Relaxed structures from a DFT study of the N vacancy at the perfect basal screw dislocation in GaN (P63mc)

They can include metastable forms and reference structures, such as a clean host or a free molecule. Learned potentials proposed many of the starting structures, and made any amorphous part.

The defect in the dipole's cell (Ga288N287, charge +1), relaxed in r2SCAN:
575
Lattice="16.6421 -15.5336 1.5917 16.5744 15.5336 -1.592 0 0 12.7345" pbc="T T T"
N 23.268 7.449 -0.735
Ga 10.37 8.068 -0.583
Ga 21.431 8.101 -0.552
N 21.415 4.912 -0.486
N 12.211 7.441 -0.453
N 21.437 10.049 -0.509
Ga 12.218 5.492 -0.414
Ga 17.731 5.518 -0.365
N 17.739 7.463 -0.429
Ga 15.897 8.094 -0.399
N 15.904 10.042 -0.378
Ga 12.216 10.662 -0.431
Ga 17.74 10.686 -0.39
N 15.901 4.864 -0.335
N 17.739 12.634 -0.303
Ga 15.903 13.268 -0.255
N 12.202 2.258 -0.203
N 17.72 2.277 -0.213
Ga 15.881 2.916 -0.188
Ga 17.737 0.33 0.04
N 15.92 -0.32 0.094
Ga 12.235 0.314 0.158
N 3.862 2.28 0.227
Ga 29.744 2.909 0.233
N 17.763 -2.901 0.3
Ga 15.921 -2.272 0.275
N 12.243 -2.921 0.371
Ga 21.465 -2.278 0.408
N 10.428 -0.325 0.363
N 26.026 2.251 0.382
Ga 10.411 -2.268 0.517
N 10.4 -5.499 0.636
Ga 7.607 2.905 0.575
N 7.61 4.855 0.635
Ga 26.049 5.489 0.603
Ga 23.306 -4.872 0.744
N 23.282 -2.908 0.806
Ga 24.23 2.891 0.844
Ga 24.202 8.092 0.84
Ga 6.7 -4.842 0.917
N 24.208 4.837 0.878
N 27.021 -5.515 1.024
N 6.691 -2.889 0.955
Ga 9.442 5.481 0.984
N 9.432 7.434 0.99
Ga 20.496 5.523 1.126
N 20.501 7.465 1.055
Ga 13.137 8.081 1.145
Ga 20.506 10.686 1.102
Ga 4.856 -2.265 1.176
Ga 27.022 -2.285 1.194
N 9.392 2.246 1.24
N 20.475 2.28 1.244
N 13.144 4.855 1.197
N 18.663 4.875 1.226
Ga 14.976 5.502 1.246
N 14.978 7.45 1.192
Ga 18.66 8.102 1.157
N 13.146 10.029 1.158
N 18.667 10.048 1.188
Ga 14.982 10.674 1.22
N 28.854 -2.919 1.289
Ga 6.644 0.355 1.325
N 14.985 12.623 1.322
Ga 18.663 13.272 1.295
N 4.841 -0.316 1.404
N 14.963 2.267 1.418
Ga 13.128 2.908 1.379
Ga 18.639 2.929 1.354
N 27.017 -0.334 1.504
N 32.547 -0.317 1.512
Ga 1.157 0.333 1.512
Ga 28.862 0.314 1.547
Ga 20.498 0.348 1.598
N 18.689 -0.314 1.65
Ga 14.988 0.319 1.668
N 15.002 -13.262 1.759
Ga 18.681 -12.608 1.775
N 13.171 -0.327 1.763
N 28.813 2.262 1.823
N 18.695 -10.657 1.929
Ga 15.009 -10.032 1.934
N 15.003 -2.913 1.883
Ga 13.165 -2.276 1.936
Ga 18.685 -2.27 1.882
Ga 9.443 0.317 1.947
Ga 4.795 2.931 1.859
N 13.17 -10.677 1.997
Ga 20.532 -10.018 2.018
N 15.003 -8.082 1.995
Ga 18.69 -7.438 2.017
N 18.694 -5.485 1.996
Ga 15.003 -4.863 1.983
N 20.524 -2.892 2.005
N 6.59 2.246 2.041
Ga 26.987 2.902 1.966
N 20.531 -8.068 2.115
Ga 13.162 -7.451 2.057
N 13.166 -5.502 2.063
Ga 20.532 -4.853 2.083
N 9.461 -8.095 2.216
Ga 9.471 -4.854 2.241
N 9.462 -2.906 2.151
N 26.981 4.843 2.166
Ga 6.661 5.49 2.219
Ga 24.239 -7.459 2.347
N 24.246 -5.499 2.35
Ga 24.241 -2.309 2.425
N 23.269 7.442 2.448
N 7.633 -5.492 2.485
Ga 7.64 -2.253 2.537
N 23.255 2.154 2.489
Ga 23.276 5.494 2.486
Ga 26.084 -4.877 2.6
N 10.386 4.846 2.611
Ga 10.37 8.071 2.595
Ga 21.434 8.101 2.628
N 26.065 -2.906 2.746
N 21.442 4.85 2.699
N 12.211 7.443 2.729
N 21.438 10.048 2.674
Ga 12.223 10.657 2.749
N 3.925 -2.898 2.768
N 7.69 -0.312 2.758
Ga 10.373 2.902 2.83
Ga 21.431 2.899 2.789
N 15.901 4.863 2.846
Ga 12.217 5.493 2.768
Ga 17.732 5.512 2.814
N 17.739 7.458 2.753
Ga 15.898 8.091 2.784
N 15.906 10.039 2.805
Ga 17.742 10.684 2.792
Ga 29.793 -2.276 2.901
Ga 23.401 0.199 2.869
N 17.742 12.632 2.88
Ga 15.906 13.267 2.928
Ga 3.906 0.345 3.047
N 12.201 2.258 2.979
N 17.719 2.272 2.963
Ga 15.882 2.915 2.991
N 2.085 -0.312 3.076
N 29.811 -0.327 3.098
Ga 31.632 0.325 3.124
N 21.534 -0.319 3.213
Ga 17.738 0.327 3.211
Ga 26.164 0.316 3.168
N 17.76 -13.255 3.346
N 15.922 -0.322 3.272
Ga 12.234 0.313 3.34
Ga 15.928 -12.616 3.362
N 3.862 2.28 3.411
Ga 29.748 2.913 3.42
N 15.933 -10.667 3.514
Ga 17.771 -10.023 3.526
N 17.764 -2.904 3.483
Ga 15.922 -2.273 3.458
N 10.428 -0.326 3.546
N 21.461 -10.651 3.612
Ga 12.246 -10.038 3.608
N 17.768 -8.072 3.603
Ga 15.926 -7.445 3.587
N 15.929 -5.494 3.578
Ga 17.766 -4.857 3.576
N 12.242 -2.922 3.554
Ga 21.472 -2.281 3.6
N 26.024 2.238 3.576
N 12.233 -8.089 3.656
Ga 21.463 -7.442 3.723
N 21.468 -5.485 3.697
Ga 12.239 -4.868 3.659
Ga 10.41 -2.269 3.701
Ga 10.394 -7.452 3.796
N 10.4 -5.502 3.82
Ga 7.608 2.905 3.759
N 7.611 4.855 3.818
Ga 26.047 5.484 3.79
N 23.3 -8.088 3.914
Ga 23.308 -4.869 3.926
N 23.288 -2.907 3.98
Ga 24.21 2.876 4.023
Ga 24.202 8.091 4.023
Ga 6.701 -4.842 4.1
N 6.691 -2.89 4.139
N 24.207 4.823 4.056
N 27.022 -5.509 4.192
Ga 9.442 5.483 4.166
N 9.434 7.436 4.171
N 20.502 7.46 4.227
Ga 20.496 5.517 4.287
Ga 13.137 8.079 4.33
Ga 18.661 8.099 4.337
N 13.146 10.026 4.342
Ga 20.506 10.686 4.285
Ga 4.856 -2.266 4.36
Ga 27.051 -2.286 4.395
N 9.392 2.245 4.423
N 20.471 2.273 4.42
N 13.144 4.854 4.379
N 18.662 4.872 4.405
Ga 14.976 5.501 4.428
N 14.978 7.449 4.375
N 18.668 10.046 4.372
Ga 14.983 10.673 4.402
N 28.875 -2.931 4.464
Ga 6.644 0.355 4.509
Ga 18.634 2.927 4.525
N 14.989 12.621 4.505
Ga 18.664 13.272 4.479
N 4.841 -0.316 4.588
N 14.963 2.266 4.598
Ga 13.128 2.908 4.56
N 27.127 -0.351 4.658
N 32.553 -0.317 4.696
Ga 1.162 0.333 4.696
Ga 20.487 0.343 4.729
Ga 28.916 0.317 4.722
N 18.686 -0.319 4.814
Ga 14.987 0.318 4.847
N 15.006 -13.26 4.942
N 13.17 -0.327 4.944
Ga 18.682 -12.607 4.959
N 28.821 2.265 5.008
Ga 4.796 2.931 5.042
N 18.696 -10.656 5.112
Ga 15.011 -10.031 5.118
N 15.003 -2.913 5.066
Ga 13.164 -2.276 5.118
Ga 18.688 -2.274 5.064
Ga 9.442 0.317 5.13
N 13.172 -10.674 5.179
Ga 20.533 -10.017 5.202
N 15.003 -8.081 5.179
Ga 13.162 -7.451 5.24
Ga 18.692 -7.438 5.201
N 13.166 -5.503 5.246
N 18.696 -5.485 5.18
Ga 15.003 -4.863 5.166
N 20.529 -2.893 5.194
N 6.59 2.245 5.225
Ga 26.989 2.894 5.178
N 20.532 -8.067 5.3
Ga 20.535 -4.854 5.269
N 9.461 -2.906 5.334
N 26.982 4.841 5.35
N 9.46 -8.099 5.401
Ga 9.47 -4.854 5.424
N 24.502 -0.403 5.428
Ga 6.662 5.491 5.402
Ga 24.239 -7.454 5.532
N 24.251 -5.497 5.532
Ga 24.298 -2.291 5.6
N 23.269 7.443 5.629
N 7.633 -5.493 5.667
Ga 7.64 -2.253 5.721
N 23.181 2.331 5.698
Ga 23.27 5.494 5.668
Ga 26.1 -4.887 5.786
N 10.385 4.846 5.795
Ga 10.373 8.063 5.781
Ga 21.431 8.098 5.807
N 26.11 -2.95 5.929
N 7.69 -0.312 5.942
N 21.415 4.901 5.886
N 12.214 7.438 5.914
N 17.739 7.46 5.935
N 21.437 10.046 5.856
Ga 12.222 10.656 5.934
N 3.925 -2.898 5.951
Ga 10.373 2.902 6.013
Ga 21.359 2.977 5.977
N 15.9 4.863 6.028
Ga 12.218 5.49 5.952
Ga 17.731 5.515 5.994
Ga 15.897 8.092 5.966
N 15.905 10.039 5.99
Ga 17.741 10.685 5.974
Ga 29.797 -2.279 6.086
Ga 23.071 0.473 6.058
N 17.717 2.274 6.141
N 17.742 12.633 6.063
Ga 15.906 13.267 6.113
Ga 3.907 0.345 6.232
N 12.201 2.258 6.162
Ga 15.879 2.915 6.171
N 2.086 -0.313 6.261
N 29.827 -0.331 6.286
Ga 26.097 0.279 6.275
Ga 31.64 0.324 6.313
N 21.406 -0.31 6.41
Ga 17.734 0.328 6.383
N 17.762 -13.254 6.53
Ga 15.931 -12.615 6.546
N 15.919 -0.322 6.45
Ga 12.234 0.313 6.522
Ga 15.922 -2.273 6.639
N 3.864 2.28 6.595
Ga 29.752 2.914 6.606
N 15.935 -10.665 6.698
Ga 17.772 -10.022 6.709
N 12.242 -2.922 6.737
N 17.764 -2.904 6.664
N 10.427 -0.326 6.729
N 21.462 -10.651 6.795
Ga 12.246 -10.038 6.792
N 12.233 -8.089 6.839
N 17.768 -8.072 6.786
Ga 15.926 -7.444 6.77
N 15.93 -5.494 6.761
Ga 12.24 -4.868 6.842
Ga 17.766 -4.857 6.759
Ga 21.486 -2.281 6.785
N 26.006 2.236 6.758
Ga 21.466 -7.438 6.907
N 21.474 -5.481 6.881
Ga 10.41 -2.269 6.884
Ga 7.607 2.904 6.943
Ga 10.395 -7.45 6.978
N 10.4 -5.5 7.002
N 7.61 4.853 7.002
Ga 26.051 5.497 6.974
N 23.301 -8.088 7.098
Ga 23.315 -4.849 7.106
N 23.306 -2.889 7.153
Ga 24.22 2.923 7.215
N 24.209 4.86 7.246
Ga 24.201 8.093 7.205
Ga 6.7 -4.843 7.283
N 6.69 -2.89 7.322
N 27.029 -5.525 7.381
Ga 9.442 5.481 7.35
N 9.432 7.433 7.357
N 20.496 7.479 7.415
Ga 4.856 -2.266 7.544
Ga 20.48 5.543 7.48
Ga 13.137 8.079 7.513
Ga 18.655 8.107 7.521
N 13.146 10.026 7.527
Ga 20.505 10.686 7.467
N 28.879 -2.931 7.649
Ga 27.048 -2.287 7.569
N 9.393 2.246 7.607
N 20.447 2.295 7.612
N 13.144 4.853 7.563
N 18.652 4.882 7.591
Ga 14.976 5.502 7.611
N 14.979 7.45 7.558
N 18.664 10.052 7.556
Ga 14.981 10.675 7.586
Ga 6.644 0.354 7.694
Ga 13.127 2.907 7.744
Ga 18.612 2.938 7.713
N 14.986 12.623 7.689
Ga 18.662 13.272 7.664
N 4.84 -0.316 7.773
N 27.097 -0.345 7.804
N 14.963 2.266 7.781
N 32.555 -0.318 7.885
Ga 1.162 0.333 7.882
Ga 28.889 0.313 7.89
Ga 20.424 0.364 7.934
N 18.645 -0.319 8.004
Ga 14.985 0.318 8.028
N 15.011 -13.26 8.127
Ga 18.683 -12.607 8.143
N 13.168 -0.327 8.126
N 15.003 -2.913 8.248
Ga 18.685 -2.273 8.247
N 28.816 2.265 8.187
Ga 4.795 2.931 8.226
N 18.696 -10.656 8.296
Ga 15.012 -10.03 8.302
Ga 15.003 -4.863 8.349
Ga 13.164 -2.275 8.301
Ga 9.444 0.317 8.314
Ga 26.981 2.893 8.342
N 13.174 -10.673 8.363
Ga 20.533 -10.016 8.385
N 15.003 -8.081 8.362
Ga 13.162 -7.451 8.424
Ga 18.693 -7.437 8.384
N 13.166 -5.502 8.43
N 18.697 -5.484 8.363
N 20.531 -2.889 8.375
N 6.59 2.245 8.409
N 20.533 -8.066 8.482
Ga 20.537 -4.852 8.451
N 9.462 -2.905 8.517
N 26.982 4.844 8.531
N 9.462 -8.089 8.583
Ga 9.47 -4.854 8.607
Ga 6.662 5.491 8.585
Ga 24.239 -7.45 8.714
N 24.25 -5.492 8.716
Ga 24.298 -2.293 8.797
N 24.495 -0.42 8.769
N 23.265 7.456 8.815
N 7.632 -5.49 8.85
Ga 7.641 -2.253 8.904
N 23.17 2.346 8.869
Ga 23.266 5.511 8.855
Ga 26.103 -4.89 8.967
N 10.386 4.846 8.979
Ga 10.373 8.061 8.965
Ga 21.429 8.108 8.994
N 21.436 10.053 9.041
N 26.114 -2.956 9.112
N 3.923 -2.897 9.135
N 7.691 -0.312 9.126
N 21.411 4.916 9.068
Ga 12.219 5.49 9.137
N 12.215 7.438 9.098
N 17.736 7.465 9.12
Ga 12.22 10.658 9.117
Ga 23.044 0.489 9.234
Ga 10.374 2.902 9.197
Ga 21.351 2.993 9.159
N 15.896 4.865 9.214
Ga 17.725 5.521 9.181
Ga 15.894 8.095 9.152
N 15.902 10.042 9.175
Ga 17.738 10.688 9.16
N 17.737 12.636 9.249
Ga 29.793 -2.277 9.268
N 12.203 2.258 9.348
N 17.708 2.277 9.331
Ga 15.899 13.268 9.298
N 2.083 -0.313 9.448
Ga 3.905 0.345 9.417
Ga 26.113 0.289 9.44
Ga 15.872 2.918 9.358
N 29.809 -0.327 9.465
Ga 31.627 0.324 9.494
N 15.904 -0.323 9.637
N 21.379 -0.301 9.582
Ga 17.713 0.331 9.575
N 17.763 -13.254 9.714
Ga 15.933 -12.615 9.731
Ga 12.237 0.313 9.707
N 17.76 -2.905 9.846
Ga 15.918 -2.273 9.823
N 3.863 2.28 9.779
Ga 29.748 2.912 9.783
N 15.935 -10.665 9.882
Ga 17.772 -10.022 9.893
N 15.929 -5.494 9.944
Ga 17.765 -4.857 9.942
N 12.243 -2.92 9.921
N 10.429 -0.325 9.913
N 26.009 2.243 9.937
N 21.462 -10.651 9.979
Ga 12.246 -10.038 9.976
N 12.234 -8.088 10.023
N 17.768 -8.071 9.969
Ga 15.926 -7.444 9.954
Ga 12.24 -4.866 10.026
Ga 21.481 -2.273 9.968
Ga 21.466 -7.439 10.089
N 21.473 -5.482 10.064
Ga 10.411 -2.268 10.068
Ga 7.608 2.905 10.126
Ga 10.396 -7.446 10.162
N 10.4 -5.497 10.187
N 7.611 4.855 10.185
Ga 26.051 5.499 10.153
N 23.301 -8.088 10.281
Ga 23.313 -4.849 10.292
N 23.301 -2.888 10.356
Ga 24.221 2.925 10.387
N 24.208 4.862 10.427
Ga 24.201 8.095 10.391
Ga 6.701 -4.841 10.467
N 6.691 -2.889 10.506
Ga 9.442 5.482 10.535
N 9.433 7.435 10.542
N 27.028 -5.528 10.567
N 20.496 7.483 10.601
Ga 4.856 -2.266 10.727
Ga 27.04 -2.287 10.747
N 13.145 4.854 10.749
Ga 20.479 5.548 10.667
N 14.977 7.451 10.744
Ga 13.136 8.081 10.698
Ga 18.654 8.109 10.707
N 13.142 10.03 10.714
N 18.664 10.053 10.739
Ga 20.505 10.687 10.653
N 28.872 -2.928 10.834
N 9.392 2.246 10.791
N 20.445 2.298 10.795
N 18.652 4.884 10.774
Ga 14.976 5.503 10.798
Ga 14.978 10.676 10.772
Ga 18.662 13.272 10.847
Ga 6.645 0.355 10.877
Ga 13.128 2.907 10.93
Ga 18.611 2.941 10.899
N 14.977 12.626 10.876
N 4.841 -0.316 10.956
N 27.079 -0.341 11
N 14.965 2.267 10.97
N 32.54 -0.317 11.071
Ga 1.153 0.332 11.067
Ga 28.879 0.315 11.072
Ga 20.41 0.365 11.118
N 18.634 -0.32 11.186
Ga 14.988 0.319 11.22
N 15.007 -13.26 11.309
Ga 18.682 -12.608 11.327
N 13.17 -0.326 11.314
N 15.004 -2.912 11.434
Ga 18.679 -2.273 11.429
N 28.815 2.265 11.368
Ga 4.795 2.931 11.41
N 13.173 -10.674 11.547
N 18.695 -10.657 11.48
Ga 15.011 -10.031 11.485
N 15.004 -8.081 11.546
N 18.694 -5.485 11.547
Ga 15.003 -4.862 11.533
Ga 13.165 -2.275 11.486
Ga 9.444 0.317 11.498
Ga 26.984 2.903 11.514
Ga 20.532 -10.017 11.568
Ga 13.163 -7.45 11.607
Ga 18.691 -7.438 11.568
N 13.167 -5.502 11.614
Ga 20.533 -4.855 11.631
N 20.522 -2.894 11.552
N 6.59 2.246 11.592
N 20.531 -8.067 11.665
N 9.462 -2.905 11.701
N 26.982 4.849 11.712
N 9.462 -8.087 11.766
Ga 9.471 -4.853 11.791
Ga 6.662 5.49 11.769
Ga 24.239 -7.454 11.897
N 24.249 -5.495 11.902
N 7.632 -5.489 12.035
Ga 24.295 -2.307 11.997
N 23.178 2.344 12.039
Ga 23.27 5.501 12.04
Ga 26.102 -4.894 12.148
Ga 7.641 -2.253 12.088
N 24.488 -0.46 12.243
N 10.386 4.846 12.163
N 26.112 -2.961 12.294
N 3.924 -2.897 12.319
N 7.691 -0.311 12.309
Ga 21.357 2.99 12.338
Ga 23.021 0.501 12.42
Ga 10.373 2.902 12.381
Ga 29.781 -2.276 12.454
N 2.083 -0.312 12.629
Ga 3.905 0.345 12.599
Ga 26.134 0.313 12.634
N 21.368 -0.315 12.741
N 29.778 -0.325 12.663
Ga 31.612 0.322 12.683
N 17.759 -13.255 12.898
Ga 15.928 -12.617 12.914
N 15.933 -10.667 13.066
Ga 17.77 -10.023 13.077
Ga 15.926 -7.444 13.138
N 15.929 -5.493 13.129
Ga 17.765 -4.856 13.127
N 21.461 -10.651 13.162
Ga 12.246 -10.037 13.159
N 12.234 -8.087 13.207
N 17.767 -8.073 13.153
N 21.466 -5.486 13.247
Ga 12.24 -4.867 13.21
Ga 10.396 -7.449 13.346
Ga 21.462 -7.443 13.273
N 23.3 -8.087 13.464
